Relaxed structures from a DFT study of Bi on Mo's site at the 1/2⟨111⟩ 71° mixed dislocation in Mo (Im-3m)

They can include metastable forms and reference structures, such as a clean host or a free molecule. Learned potentials proposed many of the starting structures, and made any amorphous part.

The defect in the dipole's cell (BiMo608), relaxed in PBEsol with the first 411 atoms held:
609
Lattice="37.2058 0 -0.4518 1.2365 31.0146 0.4354 0 0 8.1315" pbc="T T T"
Mo 25.064 1.937 -0.149
Mo 32.927 1.933 -0.083
Mo 28.993 4.07 -0.117
Mo 36.82 4.25 -0.085
Mo 21.181 4.267 -0.144
Mo 25.13 6.333 -0.12
Mo 32.86 6.316 -0.112
Mo 17.371 6.608 -0.111
Mo 28.992 8.49 -0.117
Mo 36.648 8.634 -0.127
Mo 21.357 8.67 -0.1
Mo 13.905 9.036 0.001
Mo 17.725 11.089 -0.047
Mo 14.124 13.567 0.037
Mo 17.855 15.637 0.018
Mo 10.41 11.468 0.111
Mo 10.399 15.875 0.106
Mo 6.924 9.01 0.228
Mo 6.688 13.537 0.182
Mo 22.271 30.952 0.219
Mo 3.434 6.584 0.337
Mo 3.089 11.046 0.273
Mo 30.23 30.675 0.32
Mo 3.693 2.279 0.429
Mo 7.634 4.643 0.438
Mo 38.205 30.953 0.424
Mo 7.77 0.3 0.521
Mo 15.705 0.194 0.643
Mo 11.747 2.535 0.604
Mo 19.779 2.158 0.719
Mo 15.888 4.507 0.737
Mo 11.963 6.821 0.708
Mo 27.685 1.873 0.775
Mo 35.569 2.031 0.842
Mo 31.592 4.093 0.797
Mo 23.794 4.17 0.767
Mo 27.705 6.286 0.785
Mo 35.445 6.386 0.794
Mo 19.969 6.503 0.786
Mo 31.546 8.502 0.784
Mo 23.896 8.584 0.795
Mo 16.336 8.886 0.841
Mo 20.198 10.967 0.831
Mo 16.582 13.432 0.902
Mo 5.072 28.987 0.946
Mo 9.275 9.206 1.041
Mo 12.848 11.391 0.952
Mo 9.16 13.642 1.036
Mo 12.898 15.846 0.98
Mo 16.654 17.957 0.961
Mo 9.136 18.08 1.014
Mo 5.331 20.204 1.024
Mo 12.914 20.298 0.997
Mo 16.745 22.435 0.993
Mo 9.094 22.517 1.004
Mo 5.196 24.632 0.994
Mo 12.935 24.733 1.003
Mo 16.847 26.849 1.021
Mo 9.049 26.926 0.991
Mo 12.955 29.146 1.013
Mo 5.542 11.198 1.137
Mo 5.418 15.718 1.07
Mo 20.862 28.861 1.069
Mo 24.936 30.825 1.146
Mo 6.079 6.699 1.244
Mo 1.978 8.735 1.219
Mo 2.253 4.361 1.279
Mo 32.871 30.719 1.268
Mo 2.436 0.066 1.365
Mo 6.379 2.417 1.367
Mo 36.948 28.74 1.36
Mo 10.411 0.344 1.469
Mo 10.405 4.759 1.465
Mo 18.37 0.067 1.57
Mo 22.428 2.039 1.639
Mo 14.434 2.425 1.569
Mo 30.302 1.872 1.702
Mo 26.396 4.1 1.68
Mo 34.199 4.157 1.712
Mo 18.549 4.379 1.656
Mo 30.28 6.28 1.691
Mo 22.553 6.41 1.687
Mo 14.726 6.717 1.691
Mo 26.442 8.519 1.693
Mo 34.1 8.553 1.686
Mo 18.83 8.77 1.719
Mo 22.694 10.862 1.719
Mo 15.277 11.234 1.798
Mo 19.039 13.299 1.776
Mo 19.135 17.845 1.843
Mo 11.562 9.219 1.891
Mo 11.65 13.653 1.893
Mo 7.902 15.827 1.942
Mo 15.384 15.757 1.855
Mo 11.649 18.09 1.903
Mo 15.437 20.244 1.889
Mo 7.852 20.278 1.916
Mo 19.283 22.349 1.888
Mo 3.993 22.384 1.915
Mo 11.648 22.529 1.905
Mo 7.78 24.703 1.9
Mo 15.511 24.686 1.909
Mo 3.821 26.769 1.873
Mo 19.46 26.752 1.932
Mo 11.648 26.949 1.905
Mo 7.714 29.086 1.871
Mo 15.577 29.082 1.937
Mo 7.973 11.368 1.982
Mo 4.231 13.387 2.03
Mo 4.138 17.908 1.959
Mo 23.527 28.731 1.992
Mo 0.83 6.478 2.149
Mo 4.482 8.855 2.097
Mo 0.609 10.919 2.105
Mo 27.591 30.718 2.084
Mo 1.02 2.149 2.216
Mo 4.919 4.491 2.198
Mo 8.834 6.815 2.218
Mo 35.532 30.827 2.206
Mo 5.109 0.192 2.293
Mo 9.07 2.532 2.331
Mo 13.05 0.301 2.416
Mo 17.114 2.289 2.507
Mo 13.177 4.653 2.495
Mo 25.064 1.937 2.562
Mo 32.927 1.933 2.628
Mo 28.993 4.07 2.593
Mo 36.82 4.25 2.625
Mo 21.181 4.267 2.567
Mo 25.13 6.333 2.59
Mo 32.86 6.316 2.599
Mo 17.371 6.608 2.6
Mo 28.992 8.49 2.594
Mo 36.648 8.634 2.584
Mo 21.357 8.67 2.61
Mo 13.905 9.036 2.712
Mo 17.725 11.089 2.663
Mo 14.124 13.567 2.748
Mo 17.855 15.637 2.729
Mo 2.414 28.87 2.735
Mo 10.41 11.467 2.822
Mo 10.399 15.875 2.816
Mo 6.629 18.014 2.839
Mo 14.158 18.044 2.789
Mo 17.947 20.157 2.78
Mo 10.383 20.311 2.812
Mo 6.541 22.465 2.813
Mo 14.199 22.5 2.805
Mo 18.088 24.609 2.811
Mo 10.36 24.739 2.807
Mo 6.441 26.862 2.786
Mo 14.244 26.919 2.819
Mo 10.339 29.147 2.796
Mo 6.924 9.01 2.939
Mo 6.688 13.537 2.893
Mo 18.212 28.98 2.86
Mo 22.271 30.952 2.93
Mo 3.434 6.584 3.047
Mo 3.089 11.046 2.983
Mo 30.23 30.675 3.031
Mo 3.693 2.279 3.139
Mo 7.634 4.643 3.148
Mo 38.205 30.953 3.135
Mo 7.77 0.3 3.232
Mo 11.747 2.535 3.315
Mo 15.705 0.194 3.353
Mo 19.779 2.158 3.43
Mo 15.888 4.507 3.448
Mo 11.963 6.821 3.419
Mo 27.685 1.873 3.485
Mo 31.592 4.093 3.508
Mo 23.794 4.17 3.477
Mo 27.705 6.286 3.495
Mo 35.445 6.386 3.505
Mo 19.969 6.503 3.497
Mo 31.546 8.502 3.495
Mo 23.896 8.584 3.505
Mo 20.198 10.967 3.542
Mo 35.569 2.031 3.553
Mo 16.336 8.886 3.552
Mo 16.582 13.432 3.612
Mo 12.848 11.391 3.662
Mo 9.16 13.642 3.746
Mo 12.898 15.846 3.691
Mo 16.654 17.957 3.672
Mo 9.136 18.08 3.725
Mo 5.331 20.204 3.735
Mo 12.914 20.298 3.707
Mo 16.745 22.435 3.704
Mo 9.094 22.517 3.714
Mo 5.196 24.632 3.704
Mo 12.935 24.733 3.714
Mo 16.847 26.849 3.732
Mo 9.049 26.926 3.701
Mo 5.072 28.987 3.657
Mo 12.955 29.146 3.724
Mo 9.274 9.205 3.752
Mo 5.542 11.198 3.848
Mo 5.418 15.718 3.78
Mo 20.862 28.861 3.78
Mo 1.978 8.735 3.929
Mo 24.936 30.825 3.857
Mo 2.253 4.361 3.99
Mo 6.079 6.699 3.954
Mo 32.871 30.719 3.978
Mo 2.436 0.066 4.075
Mo 6.379 2.417 4.078
Mo 36.948 28.74 4.071
Mo 10.411 0.344 4.179
Mo 10.405 4.759 4.176
Mo 18.37 0.067 4.28
Mo 22.428 2.039 4.349
Mo 14.434 2.425 4.279
Mo 30.302 1.872 4.413
Mo 26.396 4.1 4.39
Mo 34.199 4.157 4.423
Mo 18.549 4.379 4.367
Mo 30.28 6.28 4.402
Mo 22.553 6.41 4.398
Mo 14.726 6.717 4.402
Mo 26.442 8.519 4.404
Mo 34.1 8.553 4.396
Mo 18.83 8.77 4.429
Mo 22.694 10.862 4.429
Mo 15.277 11.234 4.509
Mo 19.039 13.299 4.487
Mo 11.562 9.219 4.602
Mo 11.65 13.653 4.603
Mo 15.384 15.757 4.565
Mo 19.135 17.845 4.553
Mo 11.649 18.09 4.613
Mo 15.437 20.244 4.6
Mo 7.852 20.278 4.627
Mo 19.283 22.349 4.599
Mo 3.993 22.384 4.626
Mo 11.648 22.529 4.616
Mo 7.78 24.703 4.61
Mo 15.511 24.686 4.619
Mo 3.821 26.769 4.584
Mo 19.46 26.752 4.642
Mo 11.648 26.949 4.616
Mo 7.714 29.086 4.581
Mo 15.577 29.082 4.647
Mo 7.973 11.368 4.693
Mo 4.231 13.387 4.741
Mo 7.902 15.827 4.653
Mo 4.138 17.908 4.669
Mo 23.527 28.731 4.703
Mo 4.482 8.855 4.808
Mo 0.609 10.919 4.816
Mo 27.591 30.718 4.794
Mo 1.02 2.149 4.926
Mo 4.919 4.491 4.909
Mo 0.83 6.478 4.86
Mo 8.834 6.815 4.928
Mo 35.532 30.827 4.917
Mo 5.109 0.192 5.004
Mo 9.07 2.532 5.041
Mo 13.05 0.301 5.126
Mo 17.114 2.289 5.218
Mo 13.177 4.653 5.205
Mo 25.064 1.937 5.272
Mo 32.927 1.933 5.338
Mo 28.993 4.07 5.304
Mo 36.82 4.25 5.336
Mo 21.181 4.267 5.277
Mo 25.13 6.333 5.301
Mo 32.86 6.316 5.309
Mo 17.371 6.608 5.31
Mo 28.992 8.49 5.304
Mo 36.648 8.634 5.294
Mo 21.357 8.67 5.321
Mo 13.905 9.036 5.422
Mo 17.725 11.089 5.374
Mo 17.855 15.637 5.439
Mo 2.414 28.87 5.445
Mo 10.41 11.467 5.532
Mo 14.124 13.567 5.459
Mo 10.399 15.875 5.527
Mo 14.158 18.044 5.5
Mo 17.947 20.157 5.49
Mo 10.383 20.311 5.522
Mo 6.541 22.465 5.524
Mo 14.199 22.5 5.516
Mo 18.088 24.609 5.522
Mo 10.36 24.739 5.518
Mo 6.441 26.862 5.497
Mo 14.244 26.919 5.529
Mo 10.339 29.147 5.507
Mo 6.924 9.01 5.649
Mo 6.688 13.537 5.603
Mo 6.629 18.014 5.55
Mo 18.212 28.98 5.57
Mo 22.271 30.952 5.64
Mo 3.089 11.046 5.694
Mo 30.23 30.675 5.741
Mo 3.693 2.279 5.85
Mo 3.434 6.584 5.758
Mo 38.205 30.953 5.845
Mo 7.77 0.3 5.942
Mo 7.634 4.642 5.859
Mo 11.747 2.535 6.025
Mo 15.705 0.194 6.064
Mo 19.779 2.158 6.14
Mo 11.963 6.821 6.129
Mo 27.685 1.873 6.196
Mo 31.592 4.093 6.218
Mo 23.794 4.17 6.188
Mo 15.888 4.507 6.158
Mo 27.705 6.286 6.206
Mo 35.445 6.386 6.215
Mo 19.969 6.503 6.207
Mo 31.546 8.502 6.205
Mo 23.896 8.584 6.216
Mo 35.569 2.031 6.263
Mo 16.336 8.886 6.262
Mo 20.198 10.967 6.252
Mo 16.582 13.432 6.323
Mo 12.848 11.39 6.373
Mo 12.898 15.846 6.401
Mo 16.654 17.957 6.382
Mo 9.136 18.08 6.435
Mo 5.331 20.204 6.445
Mo 12.914 20.298 6.418
Mo 16.745 22.435 6.415
Mo 9.094 22.517 6.425
Mo 5.196 24.632 6.415
Mo 12.935 24.733 6.424
Mo 16.847 26.849 6.442
Mo 9.049 26.926 6.412
Mo 5.072 28.987 6.367
Mo 12.955 29.146 6.434
Mo 9.274 9.206 6.463
Mo 9.16 13.642 6.457
Mo 5.418 15.718 6.491
Mo 20.862 28.861 6.49
Mo 1.978 8.735 6.64
Mo 5.542 11.198 6.558
Mo 24.936 30.826 6.567
Mo 2.253 4.361 6.7
Mo 6.079 6.699 6.665
Mo 32.871 30.719 6.689
Mo 2.436 0.066 6.786
Mo 6.379 2.417 6.789
Mo 36.948 28.74 6.781
Mo 10.411 0.344 6.89
Mo 10.405 4.758 6.887
Mo 18.37 0.067 6.991
Mo 14.434 2.425 6.99
Mo 30.302 1.872 7.124
Mo 22.428 2.039 7.06
Mo 26.396 4.1 7.101
Mo 34.199 4.157 7.134
Mo 18.549 4.379 7.078
Mo 30.28 6.28 7.113
Mo 22.553 6.41 7.109
Mo 14.726 6.717 7.113
Mo 26.442 8.519 7.115
Mo 34.1 8.553 7.107
Mo 18.83 8.77 7.14
Mo 22.694 10.862 7.14
Mo 15.277 11.234 7.22
Mo 19.039 13.299 7.198
Mo 11.562 9.219 7.313
Mo 11.65 13.653 7.314
Mo 15.384 15.757 7.276
Mo 19.135 17.845 7.264
Mo 11.649 18.09 7.324
Mo 15.437 20.244 7.311
Mo 7.852 20.278 7.338
Mo 19.283 22.349 7.31
Mo 3.993 22.384 7.337
Mo 11.648 22.529 7.327
Mo 7.78 24.703 7.321
Mo 15.511 24.686 7.33
Mo 3.821 26.769 7.295
Mo 11.648 26.949 7.327
Mo 7.714 29.086 7.292
Mo 7.973 11.368 7.404
Mo 7.902 15.827 7.364
Mo 4.138 17.908 7.38
Mo 19.46 26.752 7.353
Mo 23.527 28.731 7.413
Mo 15.577 29.082 7.358
Mo 4.482 8.855 7.519
Mo 0.609 10.919 7.527
Mo 4.231 13.387 7.452
Mo 27.591 30.718 7.504
Mo 1.02 2.149 7.637
Mo 4.919 4.491 7.62
Mo 0.83 6.478 7.571
Mo 8.834 6.815 7.639
Mo 35.532 30.827 7.627
Mo 5.109 0.192 7.715
Mo 13.05 0.301 7.837
Mo 9.07 2.532 7.752
Mo 17.114 2.289 7.929
Mo 13.177 4.653 7.916
Mo 14.158 18.044 8.211
Mo 17.947 20.157 8.201
Mo 10.383 20.311 8.233
Mo 6.541 22.465 8.235
Mo 14.199 22.5 8.227
Mo 18.088 24.609 8.233
Mo 10.36 24.739 8.229
Mo 6.441 26.862 8.208
Mo 14.244 26.919 8.24
Mo 2.414 28.87 8.156
Mo 10.339 29.147 8.218
Mo 6.629 18.014 8.261
Mo 18.212 28.98 8.281
Mo 36.505 13.108 -0.17
Mo 32.745 15.177 -0.15
Mo 32.79 10.737 -0.128
Mo 25.202 10.771 -0.102
Mo 28.99 12.921 -0.113
Mo 21.505 13.173 -0.054
Mo 25.254 15.258 -0.066
Mo 28.957 17.287 -0.073
Mo 21.599 17.719 0.011
Mo 25.352 19.787 -0.008
Mo 21.807 22.249 0.069
Mo 25.91 24.306 0.094
Mo 22.09 26.641 0.132
Mo 2.951 15.58 0.201
Mo 26.204 28.598 0.218
Mo 30.237 26.269 0.325
Mo 34.263 28.605 0.422
Mo 34.568 24.326 0.546
Mo 35.226 15.296 0.72
Mo 35.133 19.822 0.666
Mo 27.726 10.716 0.791
Mo 35.311 10.813 0.765
Mo 31.506 12.931 0.775
Mo 23.984 13.059 0.827
Mo 27.736 15.157 0.811
Mo 31.49 17.365 0.762
Mo 27.79 19.634 0.836
Mo 31.367 21.822 0.75
Mo 20.318 15.508 0.894
Mo 24.055 17.585 0.886
Mo 24.298 22.135 0.947
Mo 20.441 20.051 0.957
Mo 1.464 22.285 1.023
Mo 20.67 24.517 1.002
Mo 24.749 26.515 1.05
Mo 1.186 26.658 0.961
Mo 1.67 17.773 1.083
Mo 28.652 24.23 1.091
Mo 1.773 13.241 1.159
Mo 28.893 28.488 1.184
Mo 33.012 26.384 1.352
Mo 37.568 19.973 1.523
Mo 37.212 24.436 1.454
Mo 37.694 15.436 1.59
Mo 33.965 17.473 1.615
Mo 33.726 22.02 1.567
Mo 30.257 10.704 1.688
Mo 26.477 12.963 1.714
Mo 34.014 13 1.659
Mo 30.242 15.125 1.689
Mo 30.231 19.545 1.745
Mo 22.783 15.379 1.77
Mo 26.508 17.448 1.754
Mo 22.91 19.93 1.833
Mo 26.725 21.993 1.793
Mo 23.266 24.413 1.898
Mo 27.454 26.384 2.008
Mo 31.571 28.49 2.168
Mo 31.83 24.203 2.278
Mo 35.73 26.531 2.3
Mo 36.165 22.165 2.404
Mo 36.508 13.107 2.538
Mo 36.416 17.631 2.471
Mo 32.69 19.656 2.527
Mo 32.789 10.734 2.581
Mo 25.204 10.775 2.609
Mo 28.988 12.923 2.594
Mo 32.738 15.192 2.552
Mo 25.255 15.257 2.641
Mo 28.982 17.346 2.612
Mo 29.078 21.821 2.616
Mo 21.505 13.173 2.655
Mo 21.597 17.717 2.719
Mo 25.366 19.786 2.691
Mo 2.827 20.099 2.847
Mo 21.804 22.252 2.777
Mo 25.911 24.311 2.803
Mo 2.607 24.542 2.802
Mo 22.09 26.641 2.842
Mo 2.951 15.58 2.911
Mo 26.205 28.596 2.929
Mo 30.236 26.26 3.033
Mo 34.264 28.604 3.133
Mo 34.566 24.329 3.26
Mo 35.224 15.295 3.432
Mo 35.097 19.82 3.373
Mo 27.727 10.714 3.504
Mo 35.31 10.814 3.476
Mo 31.508 12.932 3.487
Mo 23.982 13.059 3.54
Mo 27.743 15.172 3.523
Mo 31.489 17.356 3.459
Mo 27.771 19.634 3.538
Mo 31.368 21.834 3.451
Mo 20.319 15.508 3.605
Mo 24.054 17.587 3.596
Mo 20.442 20.051 3.667
Mo 24.299 22.134 3.656
Mo 1.464 22.286 3.736
Mo 20.67 24.516 3.713
Mo 1.185 26.658 3.672
Mo 1.67 17.773 3.796
Mo 28.653 24.197 3.794
Mo 24.746 26.515 3.762
Mo 1.772 13.241 3.87
Mo 28.895 28.487 3.895
Mo 33.018 26.394 4.058
Mo 37.557 19.973 4.23
Mo 37.211 24.437 4.164
Mo 37.694 15.434 4.299
Mo 33.962 17.477 4.314
Mo 30.23 19.544 4.322
Mo 33.729 22.019 4.266
Mo 30.258 10.704 4.397
Mo 26.48 12.971 4.421
Mo 34.017 12.993 4.366
Mo 30.24 15.125 4.387
Mo 22.783 15.38 4.479
Mo 26.505 17.443 4.454
Mo 22.899 19.93 4.539
Mo 26.728 21.995 4.492
Mo 23.265 24.413 4.608
Mo 27.459 26.374 4.714
Mo 31.573 28.491 4.879
Mo 31.831 24.235 4.982
Mo 35.727 26.531 5.013
Mo 36.166 22.166 5.114
Mo 36.415 17.629 5.181
Mo 32.672 19.656 5.229
Mo 32.789 10.736 5.294
Mo 25.203 10.774 5.32
Mo 28.99 12.921 5.306
Mo 36.505 13.107 5.251
Mo 32.746 15.176 5.264
Mo 28.982 17.354 5.308
Mo 29.079 21.808 5.317
Mo 21.504 13.173 5.367
Mo 25.253 15.257 5.354
Mo 21.597 17.717 5.433
Mo 25.329 19.787 5.398
Mo 21.804 22.251 5.49
Mo 25.909 24.308 5.517
Mo 2.607 24.542 5.513
Mo 2.952 15.579 5.622
Mo 2.828 20.099 5.557
Mo 22.089 26.641 5.553
Mo 26.206 28.597 5.641
Mo 30.235 26.268 5.742
Mo 34.266 28.606 5.845
Mo 34.567 24.324 5.97
Mo 35.225 15.297 6.139
Mo 31.515 17.297 6.144
Mo 35.111 19.822 6.072
Mo 31.392 21.908 6.13
Mo 27.725 10.717 6.213
Mo 35.312 10.81 6.187
Mo 31.506 12.931 6.194
Mo 23.984 13.06 6.248
Mo 27.736 15.157 6.225
Mo 27.695 19.631 6.216
Mo 20.319 15.508 6.315
Mo 24.053 17.585 6.306
Mo 20.436 20.052 6.379
Mo 24.297 22.133 6.365
Mo 1.461 22.284 6.444
Mo 20.67 24.516 6.423
Mo 1.184 26.658 6.383
Mo 1.667 17.775 6.504
Mo 28.676 24.215 6.488
Mo 24.749 26.515 6.471
Mo 1.772 13.241 6.579
Mo 28.893 28.487 6.605
Mo 33.011 26.383 6.773
Mo 37.558 19.972 6.939
Mo 37.213 24.437 6.874
Mo 37.694 15.434 7.01
Mo 33.972 17.47 7.03
Mo 33.737 22.016 6.986
Mo 30.257 10.703 7.108
Mo 26.481 12.972 7.132
Mo 34.013 13.001 7.08
Mo 30.241 15.119 7.104
Bi 30.231 19.563 7.099
Mo 22.782 15.378 7.191
Mo 26.498 17.44 7.171
Mo 26.717 21.99 7.204
Mo 22.91 19.929 7.254
Mo 23.265 24.413 7.32
Mo 27.461 26.373 7.424
Mo 31.573 28.49 7.59
Mo 31.809 24.221 7.715
Mo 35.726 26.53 7.723
Mo 36.167 22.164 7.827
Mo 36.417 17.629 7.893
Mo 32.766 19.656 7.98
Mo 29.054 21.895 8.068
Mo 2.607 24.541 8.224
Mo 2.833 20.099 8.267
